HSE06 run on ZrIn6 [Fm-3m] finished: bulk modulus = 59 GPa
MACE-MPA-0 (machine-learned potential) run on orthorhombic CdSiPBi [I212121] (remark: doubtful: it relaxed to a cell whose proportions differ from the given one's by over 8%) finished: bulk modulus = 47 GPa
PBEsol run on rhombohedral FeRbF6 [R-3m] finished: bulk modulus = 15 GPa
PBEsol run on orthorhombic Ni2Ir2WMo3 [Fmm2] finished: bulk modulus = 305 GPa